tetragonal Y-Ru-Zn compound Y5RuZn4 [P4/mmm, no. 123]
functional: r2SCAN
⟨V_Bader⟩(Y): 16.9 Å³
⟨V_Bader⟩(Ru): 28.1 Å³
⟨V_Bader⟩(Zn): 26.9 Å³

monoclinic CsKNaH3 (cesium potassium sodium hydride) [P2_1/m, no. 11]
functional: r2SCAN
mean Bader charge on cesium atoms: 0.74 e
mean Bader charge on potassium atoms: 0.79 e
mean Bader charge on sodium atoms: 0.83 e
mean Bader charge on hydrogen atoms: -0.78 e